Task: estimate the G0W0@HSE06 with spin-orbit coupling result for SnBi₂ (R3̄m) (start: HSE06).
Answer: G0W0 class margin 0.02 eV, signed inversion gap at the G0W0 level (negative when bands are inverted) -0.66 eV and lasting inversion energy E_inv at the G_0W_0 level -0.02 eV

Task: estimate the G0W0@HSE06 with spin-orbit coupling result for ordered In₀.₅Al₀.₅Bi (P2/m) (start: HSE06).
Answer: G0W0 class margin 0.28 eV, signed inversion gap at the G0W0 level (negative when bands are inverted) -0.28 eV and lasting inversion energy E_inv at the G_0W_0 level -0.28 eV

Q: What does G0W0@HSE06 with spin-orbit coupling give for BaIn₂Sn₂Sb₂ (R3̄m) (start: HSE06)?
A: The G0W0 class margin is 0.28 eV, the signed inversion gap at the G0W0 level (negative when bands are inverted) is -0.28 eV and the lasting inversion energy E_inv at the G_0W_0 level is -0.28 eV.

Task: estimate the G0W0@HSE06 with spin-orbit coupling result for ordered In₀.₇₅Al₀.₂₅Bi (P4̄3m) (start: HSE06).
Answer: G0W0 class margin 1.51 eV, signed inversion gap at the G0W0 level (negative when bands are inverted) -1.51 eV and lasting inversion energy E_inv at the G_0W_0 level -1.51 eV

Q: What does G0W0@HSE06 with spin-orbit coupling give for InBi (P63mc) (start: HSE06)?
A: The G0W0 class margin is 0.60 eV, the signed inversion gap at the G0W0 level (negative when bands are inverted) is -0.60 eV and the lasting inversion energy E_inv at the G_0W_0 level is -0.60 eV.

Task: estimate the G0W0@HSE06 with spin-orbit coupling result for BaIn₂Bi₂ (R3̄m) (start: HSE06).
Answer: G0W0 class margin 0.70 eV

Q: What does G0W0@HSE06 with spin-orbit coupling give for hexagonal Ge₂Sb₂Te₅ (start: HSE06)?
A: The G0W0 class margin is 0.11 eV and the signed inversion gap at the G0W0 level (negative when bands are inverted) is 0.11 eV.

Q: What does G0W0's levels and their symmetry (from r²SCAN, with HSE06's spin-orbit coupling) give for ZnInSbTe (R3m) (start: r²SCAN)?
A: The G0W0 class margin is 0.36 eV and the signed inversion gap at the G0W0 level (negative when bands are inverted) is -0.36 eV.

Q: What does G0W0@HSE06 with spin-orbit coupling give for CdSnAs (R3̄m) (start: HSE06)?
A: The G0W0 class margin is 0.14 eV.

Task: estimate the G0W0@HSE06 with spin-orbit coupling result for AgInGe₂As₄ (I4̄) (start: HSE06).
Answer: G0W0 class margin 0.09 eV and signed inversion gap at the G0W0 level (negative when bands are inverted) 0.09 eV

Task: estimate the G0W0@HSE06 with spin-orbit coupling result for SrSn₂ (P3̄m1) (start: HSE06).
Answer: G0W0 class margin 0.80 eV, signed inversion gap at the G0W0 level (negative when bands are inverted) -1.04 eV and lasting inversion energy E_inv at the G_0W_0 level -0.80 eV

Task: estimate the G0W0@HSE06 with spin-orbit coupling result for CdInSbTe (R3m) (start: HSE06).
Answer: G0W0 class margin 0.42 eV

Task: estimate the G0W0@HSE06 with spin-orbit coupling result for CaAgBi (Pnma) (start: HSE06).
Answer: G0W0 class margin 0.50 eV, signed inversion gap at the G0W0 level (negative when bands are inverted) -0.50 eV and lasting inversion energy E_inv at the G_0W_0 level -0.50 eV

Task: estimate the G0W0@HSE06 with spin-orbit coupling result for Ge₂As₂Te₅ (P3̄m1) (start: HSE06).
Answer: G0W0 class margin 0.32 eV and signed inversion gap at the G0W0 level (negative when bands are inverted) 0.32 eV

Task: estimate the G0W0@HSE06 with spin-orbit coupling result for AgSbSe (P2₁/c) (start: HSE06).
Answer: G0W0 class margin 0.21 eV and signed inversion gap at the G0W0 level (negative when bands are inverted) -0.25 eV

Q: What does G0W0@HSE06 with spin-orbit coupling give for GeSb₄Se₄ (P3̄m1) (start: HSE06)?
A: The G0W0 class margin is 0.66 eV and the signed inversion gap at the G0W0 level (negative when bands are inverted) is -0.68 eV.

Q: What does G0W0's levels and their symmetry (from r²SCAN, with HSE06's spin-orbit coupling) give for CdIn₂SnAs₄ (I4̄2m) (start: r²SCAN)?
A: The G0W0 class margin is 0.16 eV and the signed inversion gap at the G0W0 level (negative when bands are inverted) is 0.16 eV.

Q: What does G0W0@HSE06 with spin-orbit coupling give for MgSnSb₂ (R3m) (start: HSE06)?
A: The G0W0 class margin is 0.19 eV.

Q: What does G0W0@HSE06 with spin-orbit coupling give for InSn₂Te (P3̄m1) (start: HSE06)?
A: The G0W0 class margin is 0.02 eV and the signed inversion gap at the G0W0 level (negative when bands are inverted) is -0.02 eV.

Task: estimate the G0W0@HSE06 with spin-orbit coupling result for Mg₂CdBi₂ (P2₁/m) (start: HSE06).
Answer: G0W0 class margin 0.40 eV, signed inversion gap at the G0W0 level (negative when bands are inverted) -0.40 eV and lasting inversion energy E_inv at the G_0W_0 level -0.40 eV

Task: estimate the G0W0@HSE06 with spin-orbit coupling result for Ag2HgGeTe4 (I-4) (start: HSE06).
Answer: G0W0 class margin 0.43 eV and signed inversion gap at the G0W0 level (negative when bands are inverted) 0.43 eV

Q: What does G0W0@HSE06 with spin-orbit coupling give for CaSn₃Se₄ (Pm3̄m) (start: HSE06)?
A: The G0W0 class margin is 0.09 eV.

Q: What does G0W0@HSE06 with spin-orbit coupling give for NaMgHgSbTe (P3m1) (start: HSE06)?
A: The G0W0 class margin is 0.06 eV.

Q: What does G0W0@HSE06 with spin-orbit coupling give for Sb₂Te₂S (R3̄m) (start: HSE06)?
A: The G0W0 class margin is 0.12 eV and the signed inversion gap at the G0W0 level (negative when bands are inverted) is 0.12 eV.